- SiCl3F* on mixed Ru/Si-terminated RuSi(110) (CsCl structure): rev-vdW-DF2 F–Si bond length in the adsorbate 1.59 Å, length of the longest Si-Cl bond within the adsorbed species 2.04 Å
- ScAl7N8 (space group Cm), Cr on Sc's site, an ordered alloy: hybrid DFT (HSE06) nearest-neighbour distance dNN of Cr (neighbour: N), charge -2 2.10 Å, Cr off-site displacement, q = -2 0.20 Å
- indium(III) arsenide (space group P63mc), extrinsic-type stacking fault on the (0001) plane: LDA on r2SCAN geometries (remark: not checked against measurements) planar fault energy -53.4 mJ/m²
- the gas-phase ion-pair formation e⁻ + AlFCl2 → AlCl2⁺ + F⁻ + e⁻: CCSD(T)//ωB97X-D3(BJ) (remark: not checked against measurements) thermodynamic threshold (T = 0 K) 11.14 eV
- Ca,Ta-codoped polar orthorhombic ZrO2 (Pca2₁) with 3.12% Ca and 6.25% Ta on the cation sites, 0 GPa, one Zr29Ta2CaO64 quasirandom supercell, spatially uniform +P to −P switching, tetragonal pathway: r2SCAN+rVV10 mean displacement of the anion sublattice relative to the cation sublattice 0.576 Å, mean effective charge of an anion over its switching displacement -1.97 e
- α-cristobalite SiO2 (101) with silanol number αOH = 4.9 nm⁻² (single silanols), C atom (in C7H11HfO2; bonded to 3 H and O) of the adsorbed product of the step O-Hf(MeCp)2(OMe)* + H2O → O-Hf(MeCp)(OH)(OMe)* + MeCpH (earlier: Hf(MeCp)2Me(OMe) binds at O-H and loses Me as CH4), coverage = 0.61/nm2: PBEsol ΔSCF on r2SCAN+rVV10 geometries (remark: not checked against measurements; the product may have lower forms) core-level C 1s binding-energy shift (relative to C bonded to 3 H and O in gaseous Hf(MeCp)2Me(OMe)) 0.22 eV
- amorphous In-Ga-Zn oxide (In:Ga:Zn = 2:1:1), O atom (bonded to 3 In and 1 Ga; to 2 In and 1 Ga without the defect; 2.68 Å from the defect) at interstitial H (charge -1; as H on metal; nearest metals In at 1.8 Å, Ga at 2.4 Å, In at 2.6 Å, In at 3.2 Å and Zn at 3.4 Å): DFT (r2SCAN) (remark: such values missed their lab check; a learned potential made the glass; usually not the lowest form at this charge; includes a lasting rearrangement of the glass) ¹⁷O quadrupolar coupling constant C_Q 4.13 MHz, η (EFG) 0.58
- H interstitial in amorphous In-Ga-Zn-O (In:Ga:Zn = 2:3:1), defect charge -1, H bridging Ga and In at 1.64 and 1.90 Å respectively, H to nearest O 2.61 Å: DFT (r2SCAN) (remark: a learned potential made the glass; this method's wavenumbers just missed their lab check) highest-frequency H vibrational mode (harmonic) 1760 cm^-1, Bader charge of H -0.46 e
- copper solute at the Σ7 CSL symmetric tilt boundary (321)[-111] in fcc aluminum, 1 solute atom per 1.19 nm²: DFT (PBEsol) (remark: the same calculation in r2SCAN missed its lab check) solute segregation energy to the lowest-energy site from a substitutional site in bulk Al (negative if bound) -0.43 eV
- gaseous CoMe2⁻, triplet, anion of: dimethylcobalt: ωB97X-D3(BJ) distance from central Co to ligand C 2.020 Å, carbon–cobalt–carbon angle 180 deg
- MgO in the rock-salt structure with Be occupying 2 of the 16 Mg sites in the cell, (111) epilayer at -1% biaxial strain, single SQS cell of P1 symmetry: r2SCAN+rVV10 (remark: not checked against measurements) theoretical electronic band gap 5.7 eV
- gaseous AlH2(NHMe), name: dihydrido(methylamido)aluminium: B2GP-PLYP-D3(BJ)//ωB97X-D3(BJ) (remark: not checked against measurements; the ion is at best metastable) EA (adiabatic) -0.22 eV, vertical photodetachment energy of the anion 0.44 eV
- β-Si3N4(0001) with 6.0 NH2 and 6.0 NH per nm², etch step (*N)2SnF2 + H2O(g) → (*N)SnF2(OH) + *NH (H2O breaking the Sn-N back bond; once the site has reacted with 1 HF; Sn in place of the reacting Si atom; the site also has a dative bond to *NH2), 1.50 nm² cell: r2SCAN+rVV10 (remark: this method missed its lab check on barriers; a higher saddle may lie on the way) activation barrier relative to the adsorbed reactants 1.18 eV, barrier height relative to the separated reactants 0.51 eV, backward barrier 0.95 eV
- dissociation of adsorbed ZnF2 into adsorbed ZnF and F on Ru(0001): harmonic transition-state theory on rev-vdW-DF2 (remark: this method missed its lab check on barriers; no saddle was found on the path) log10 of the forward rate constant in s⁻¹ at 200 °C 11.6, log10 of the forward rate constant in s⁻¹ at 300 °C 12.1, log10 of the forward rate constant in s⁻¹ at 400 °C 12.5, log₁₀(k_−1/s⁻¹), reverse step, per site with θ = 1 for each reacting adsorbate, T = 300 °C 10.8, log10 of the reactive sticking coefficient at 300 °C 0.0
- Cu3Al (space group Pmmn), Al on the Cu site, mm2 site, 2 equivalent positions per conventional cell, b axis longer than a: r2SCAN + dilute-defect thermodynamics (remark: not checked against measurements) apparent activation energy of defect formation at 300 °C in the perfectly stoichiometric compound 0.39 eV, apparent activation energy of defect formation at 300 °C for a 0.2 at.% Al excess 0.03 eV, apparent activation energy of defect formation at 300 °C for a 0.2 at.% Cu excess 0.74 eV
- bond scission in SiBrI* yielding SiI* + Br* on hexagonal MoSi2(10-11) terminated by Si atoms: harmonic transition-state theory on RPBE//rev-vdW-DF2 (remark: the surface itself rearranges) log10 of the forward rate constant in s⁻¹ at 200 °C 10.7, log10 of the forward rate constant in s⁻¹ at 300 °C 11.0, log10 of the forward rate constant in s⁻¹ at 400 °C 11.2, log₁₀(k_−1/s⁻¹), reverse step, per site with θ = 1 for each reacting adsorbate, T = 300 °C 6.7
- HfO2 film on the In-terminated InP(001) substrate, model's 32 In atoms bonded to four P in the InP in a stack: PBEsol on HSE06 geometries (remark: atoms' shifts narrowly missed their lab check; one small model of the interface) average initial-state indium 3d core-level binding energy shift with respect to the mean line position within the InP 0.00 eV, minimum initial-state In 3d core-level shift relative to the mean line inside the InP -0.11 eV, max. initial-state In 3d CLS (vs. InP-interior average) 0.15 eV
- oxidation of the Si–Ge bond in Si(OSiH3)(GeH3)2-GeH3 (a cluster model of native-oxide-covered SiGe) by aqueous H2O2, 3 extra explicit H2O, [etchant] = 1 M, multistep oxidation pathway: ωB97M-V/SMD//B3LYP-D4 (remark: this method missed its lab check; in ωB97M-V/SMD it lies below a neighboring minimum, so is no barrier from that side) Gibbs free energy of the first transition state (Si-O bond formation and 2 H transfers) relative to the separated reactants at 25 °C 81.3 kJ/mol
- the gas-phase reaction BH2(NiPr2) → BH2(NHiPr) + propene: PBE0-D3(BJ) (remark: not checked against measurements) reaction enthalpy at 298 K 74.9 kJ/mol, reaction entropy at 298 K and 1 bar 191 J/(mol K)
- Hf0.5Zr0.5O2 in the polar orthorhombic Pca2_1 structure with Al replacing 6.25% and Ce replacing 3.12% of the cations, charge-balanced by vacancies on 1.56% of the O sites, 0 GPa, one Zr15Hf14Al2CeO63 quasirandom supercell, spatially uniform +P to −P switching, tetragonal pathway: r2SCAN+rVV10 (remark: this method missed its lab check; the tetragonal structure is distorted; real films switch at far lower fields) intrinsic coercive field from max. dE/dP along the path, forward switching 11.1 MV/cm, theoretical intrinsic coercivity from the steepest slope of the polarization-reversal path, backward 9.8 MV/cm
- MoOI3* on Mo(321): rev-vdW-DF2 (remark: a pose with a barely broken bond is lower; some starts fell apart, so it may be short-lived) d_min(Mo_ads-Mo_surf) 2.58 Å, shortest adsorbate-to-substrate I–Mo bond distance 2.81 Å, shortest adsorbate-to-substrate O–Mo bond distance 1.97 Å, length of the longest Mo-I bond within the adsorbed species 3.01 Å, Mo–O bond length in the adsorbate 2.06 Å
- hydroxylated m-ZrO2(-111) with 4.5 bridging OH groups per nm², reaction O-Zr(NMe2)3* + O3 → O-Zr(NMe2)2(NMeCH2-OOOH)* (oxidant's insertion; following O-H* + Zr(NMe2)4 → O-Zr(NMe2)3* + HNMe2; the grafted Zr is bonded to two O of the surface), A = 1.33 nm² per surface cell: transition-state theory on ωB97M-V//r2SCAN+rVV10 (remark: not checked against measurements; a higher saddle may lie on the way; a lower path may exist; one determinant describes ozone poorly) log rate (base 10, s⁻¹ per free site) with the gas at 1 Torr as the initial state, at 300 °C 1.6, log rate (base 10, s⁻¹ per free site) with the gas at 1 Torr as the initial state, at 400 °C 1.8
- loss of H⁺ from C4H7NO4 to give C4H6NO4⁻ in water, ligand, in any protonation state: iminodiacetate: r2SCAN-D4/SMD//B3LYP-D4 with no outer waters and a literature proton hydration energy (remark: the same calculation in ωB97M-V/SMD missed its lab check; the method's mean absolute error on like measurements is 3.4 log units) negative base-10 logarithm of the acid dissociation constant at 25 °C 3.2
- (2×1)-reconstructed Si(100) surface with one Si–OH and one Si–H per dimer, all Si–OH on the same side of the row, surface O atom (bonded to H and Si, and to Al of the adsorbate; donating an H bond to O; level with the adsorbate-free surface's top heavy atom) beside intact adsorbed AlHMe2, coverage = 0.85/nm2: r2SCAN on r2SCAN+rVV10 geometries ground-state partial charge on O from Bader analysis -1.56 e, Bader charge of O with the core hole (hole charge included) -1.13 e
- wolfram (space group Im-3m), [1-10] step on the (110) surface, unreconstructed monatomic step, vicinal (3 3 -2) surface, terrace width 4.7 Å, W atom with coordination number 11 (cutoff 3.28 Å): DFT (PBEsol) outward relaxation perpendicular to the vicinal surface relative to the bulk-terminated position -0.03 Å, mean bond strain with respect to the bulk crystal -1.3 %, εd − EF (occupied states only) -2.73 eV
- amorphous InGaZnO4 (a-InGaZnO4), O atom (bonded to 1 Ga and 2 Zn; 3.56 Å from the defect) at interstitial H (charge -1; as a hydroxyl; nearest metals Zn at 2.6 Å, Zn at 2.7 Å, In at 2.7 Å, In at 2.9 Å and Zn at 3.4 Å): DFT (r2SCAN) (remark: such values missed their lab check; a learned potential made the glass; it may ionize in a larger cell; metals trap two of the electrons, and in HSE06 such forms are almost never as stable as charge +1) ¹⁷O quadrupolar coupling constant C_Q -3.34 MHz, η (EFG) 0.87
- symmetric [1-10] tilt grain boundary on the (552) plane in beta-tin: DFT (PBEsol) (remark: the same calculation in r2SCAN missed its lab check; may depend on the cell's size; the boundary is a wide layer) grain boundary energy per unit area 0.311 J/m2
- second transition state in the aqueous cleavage of the Si-C bond of Si(OH)3-C≡CH (a cluster model of a low-k film, as made or after a plasma) by HF, 3 further explicit waters, etchant at 1 mol/L, associative path; at this point: Si-C breaks and 2 H transfers: ωB97M-V/SMD//B3LYP-D4 Wiberg bond index of the Si–C bond to the leaving group 0.18, charge of the central Si in Knizia's intrinsic atomic orbital scheme 1.95 e, IAO partial charge of the leaving carbon atom -0.58 e
- germanium (100) surface, initially bare with p(2×2) buckled dimers, with 12.5 × 10¹⁴ O atoms/cm² adsorbed, removal of one surface atom as GeO(g), surface area of 1.28 nm² per cell: rev-vdW-DF2//r2SCAN+rVV10 (remark: not checked against measurements; a rebuilt layer, which a real surface needn't reach; an upper bound) minimum removal energy over the sites sampled, any ligands coming from the surface 2.37 eV
- amorphous indium-zinc oxide (1:1 In:Zn), O atom (bonded to 2 In and 2 Zn at 1.93 to 2.37 Å), sample 3, generated by quenching, no defect introduced: LAK on r2SCAN geometries (remark: such values missed their lab check; a learned potential made the glass) ¹⁷O quadrupolar coupling constant C_Q -1.52 MHz
- hydrogenated amorphous carbon (a-C:H, 36 at.% H, C96H54 cell), one NH3 molecule, most favorable site in one cell, center to nearest glass atom 2.31 Å before insertion, shortest contact after insertion 2.04 Å for H–H: rev-vdW-DF2 on r2SCAN+rVV10 geometries (remark: not checked against measurements; the glass is a bond-switching model; for the intact gas, which may also react with the glass) gas insertion energy E_ins (w.r.t. the free gas, negative for binding) -0.27 eV
- gas-phase dissociative ionization e⁻ + Nb(NtBu)(NEt2)2 → Nb(NEt2)2 + NtBu⁺ (rearranged) + 2 e⁻: B2GP-PLYP-D3(BJ)//ωB97X-D3(BJ) (remark: not checked against measurements) thermodynamic threshold (T = 0 K) 11.74 eV